Task: estimate the PBEsol+DMFT result for TiMnTe4 (P-3m1, No. 164).
Answer: largest screened d-shell local moment in the paramagnetic phase 3.093 μB and maximum equal-time d-shell moment 3.327 μB